## amorphous TiO2 with 4.1 OH per nm², reaction O-H* + Ru(EtCp)2 → O-Ru(EtCp)* + EtCpH (Ru(EtCp)2 = bis(ethylcyclopentadienyl)ruthenium) at a full inhibitor layer of acetylacetone (enol) (bound by Hacac + OH* → C5H7O2* + H2O; 2.0 per nm²), less one molecule per cell,, 1.46 nm² cell, gas at 10 Pa
transition-state theory on ωB97M-V//r2SCAN+rVV10 results
remark: not checked against measurements; one patch of a glass that a learned potential made; with estimated vibrations
log10 of the net rate per site in s⁻¹, ignoring competing reactions (150 °C): -24.1
log10 of the net rate per site in s⁻¹, ignoring competing reactions (250 °C): -19.8
log10 of the net rate per site in s⁻¹, ignoring competing reactions (350 °C): -16.9

## a-HfO2 with an OH site density of 6.7 sites/nm², reaction MoO2Cl2 → MoO2Cl* + Cl* at a full inhibitor layer of butanethiol (bound by BuSH + OH* → C4H9S* + H2O; 3.3 per nm²), less one molecule per cell,, 1.19 nm² supercell, gas pressure 10 Pa
transition-state theory on ωB97M-V//r2SCAN+rVV10 results
remark: not checked against measurements; from a constrained structure, not a true saddle; in the adsorbed product the ligand only bridges to the surface; one patch of a glass that a learned potential made; the product can fall back, so it assumes a further step that takes 1 s; with estimated vibrations
log10 of the net rate per site in s⁻¹, ignoring competing reactions (250 °C): -1.4
log10 of the net rate per site in s⁻¹, ignoring competing reactions (400 °C): -4.2
log10 of the net rate per site in s⁻¹, ignoring competing reactions (550 °C): -5.9

## wz-CoO(0001) with 5.7 bridging OH nm⁻², as a model of the native oxide on cobalt, reaction MoCl5 → MoCl4* + Cl*, 1.40 nm² supercell, gas pressure 10 Pa
transition-state theory on optB88-vdW//r2SCAN+rVV10 results
remark: r2SCAN+rVV10 missed its lab check on sticking probabilities; a higher saddle may lie on the way; a lower path may exist; includes a rearrangement of the surface; its electronic state is in doubt; other bonds change too; the product can fall back, so it assumes a further step that takes 1 s; this method nearly closes the oxide's gap
log10 of the net rate per site in s⁻¹, ignoring competing reactions (150 °C): -2.0
log10 of the net rate per site in s⁻¹, ignoring competing reactions (250 °C): -1.6
log10 of the net rate per site in s⁻¹, ignoring competing reactions (350 °C): -1.3
log10 of the net rate per site in s⁻¹, ignoring competing reactions (450 °C): -1.1

## a-Al2O3 with an OH site density of 7.2 sites/nm², reaction [CH3S]* + MoO2Cl2 → Cl* + [CH3S]MoO2Cl at a full inhibitor layer of methanethiol (bound by MeSH + OH* → CH3S* + H2O; 4.5 per nm²), 1.11 nm² supercell, gas pressure 10 Pa
transition-state theory on rev-vdW-DF2//r2SCAN+rVV10 results
remark: not checked against measurements; an unconfirmed saddle; one patch of a glass that a learned potential made; the slab has a lower form; with estimated vibrations
log10 of the net rate per site in s⁻¹, ignoring competing reactions (250 °C): 0.8
log10 of the net rate per site in s⁻¹, ignoring competing reactions (400 °C): 0.5
log10 of the net rate per site in s⁻¹, ignoring competing reactions (550 °C): 0.4